Within r²SCAN, Cu5 Ge1 Pt2(100) surface (space group Pbam, no. 55) (film 5.2 angstroms in thickness) (remark: doubtful) is found to have a density of states within about 0.2 eV of the Fermi level of 0.362 states/eV per atom. plattnerite (PbO2) was studied in r²SCAN, where its formation energy equals -1.00 eV per atom. Experiment gives it a formation enthalpy of -277.4 kJ/mol (tetragonal, 298 K). Within HSE06, a (100) film of ZrCoBC (about 10 Å thick (on the ordered crystal's own axes)) is found to have a work function of 4.35 eV. In3 Pt1 Sn2 Y3 (space group P-62m, no. 189) was studied in r2SCAN+D3(BJ)-ATM, where its density of states within about 0.2 eV of the Fermi level equals 0.550 states/eV per atom. Within HSE06, Ta substituting for Sc (12-fold site) in Sc6MoAs2 (space group P-62m) (1 in 18) is found to have a density of states within about 0.4 eV of the Fermi level of 0.446 states/eV per atom. Within rev-vdW-DF2, Bi1 Ge2 Sb3 Te8 (space group Pm, no. 6) (remark: doubtful: the gap is so narrow that the bands may be inverted) is found to have a hole mass (harmonic mean over directions) of 0.056 m_e. B1 Ba1 F5(100) surface (space group Pmn21, no. 31) (film 9.9 angstroms in thickness) was studied in PBEsol, where its surface energy equals 0.30 J/m². Within PET-OMAD-S (machine-learned potential), RuOsTe4 (space group P2/m) is found to have a lowest optical phonon at the zone centre (negative if imaginary) of 89.10 cm⁻¹. Hf1 P1 V2 (space group Cmcm, no. 63) was studied in PET-OMat-S (machine-learned potential), where its volume equals 15.0 Å³ per atom. Al3 N4 Ti1(100) surface (space group I4/mmm, no. 139) (film 6.2 angstroms in thickness) was studied in TM, where its work function equals 2.16 eV. Within LDA (VWN), a Sn substitutional on Mg (SnMg) in Ga2 Mg1 Ti1 (space group P4/mmm, no. 123) (1-in-8 replacement) is found to have a density of states within about 0.4 eV of the Fermi level of 0.485 states/eV per atom. The (100) surface of TiVAl2 (space group I4/mmm) (9.6 Å film) was studied in HSE06, where its work function equals 4.18 eV. Cu8 Ti1(100) surface (space group I4/mmm, no. 139) (film 7.7 angstroms in thickness) was studied in r²SCAN, where its calculated band gap equals 0.00 eV. HfMo2Ga2 (space group P4/mbm) was studied in PET-MAD-S 1.6 (machine-learned potential), where its volume equals 16.2 Å³ per atom. Within HSE06, the (001) surface of K4InBr5 (space group I4/m) (6.5 Å film) is found to have a surface energy of 0.09 J/m². Within HSE06, a Cu substitutional on Mg (CuMg) (12-fold site) in In2 Mg6 Zn1 (space group P-62m, no. 189) (1-in-18 replacement) (remark: doubtful: it includes the strain energy of another functional's geometry) is found to have a substitution energy of 0.35 eV.